First-principles data

When copper (uniaxially strained by +1% along [111]) is calculated with EAM (force field), the energy difference ΔE with respect to the unstrained lattice is 0.728 meV/atom and the σ (uniaxial, tension positive) is 2.060 GPa.

We ran r2SCAN+rVV10 on Ca2 O6 Sc1 V1 [I4/m] ((001) plane strained biaxially by +2%) (remark: doubtful) and found that its m_e* is 1.02 m_e.

When P4NI [P3m1] is calculated with DFT-LDA (remark: doubtful), the DOS within ~0.4 eV of E_F is 0.252 states/eV per atom.

We ran r²SCAN on ZnSiSb2 [P4/mmm] (remark: doubtful) and found that its DOS within ~0.2 eV of E_F is 0.428 states/eV per atom.

When Al3 As3 Ga2 Sb2 [R3m] is calculated with GGA-PBEsol, the a is 4.152 angstrom, the c-axis length is 50.93 angstrom, the D_calc is 4.511 g/cm3, the average nearest-neighbor distance ⟨d_NN⟩ is 2.509 angstrom, the shortest As–X distance (X in the first shell) is 2.457 angstrom and the distance from As to its farthest first-shell neighbor is 2.516 angstrom.

We ran HSE06+D3(BJ) on Hg1 Se2 Te2 Zn3 [P3m1] (+3% (0001) biaxial strain, out-of-plane dimension fixed) and found that its theoretical minimum vertical band gap is 0.423 eV.

When S2 Se2 Ta1 W1 [P3m1] ((0001) plane strained biaxially by +0.75%) is calculated with r2SCAN+rVV10, the energy difference ΔE with respect to the unstrained lattice is 1.709 meV/atom and the average in-plane stress (tensile positive) is 1.858 GPa.

We ran DFT-LDA on Hf2 N2 Se1 [P-3m1] (remark: doubtful: it includes the strain energy of another functional's geometry) and found that its ΔE_f is -1.9 eV per atom.

When fluorite-type nickel disilicide ((001) plane strained biaxially by -0.75%) is calculated with DFT-LDA, the frequency of the lowest Γ-point optical mode (negative values denote imaginary frequencies) is 316.2 1/cm.

We ran GGA-PBE on ordered NiGe₀.₂₅Si₀.₇₅ [R3] and found that its a is 6.434 angstrom, its c-axis length is 8.014 angstrom, its D_calc is 6.790 g/cm3 and its average nearest-neighbor distance ⟨d_NN⟩ is 2.384 angstrom.

When a nanosheet of vanadium ditelluride (using the CrTe₂ cell parameters) is calculated with PW91, the DOS within ~0.4 eV of E_F is 0.797 states/eV per atom and the maximum local spin moment is 1.053 Bohr magnetons.

We ran MACE-MPA-0 (machine-learned potential) on ordered Ge₀.₂₅Si₀.₇₅ [Cmcm] (+4.5% strain along [001], no Poisson relaxation) and found that its energy difference ΔE with respect to the unstrained lattice is 18.78 meV/atom and its σ (uniaxial, tension positive) is 6.043 GPa.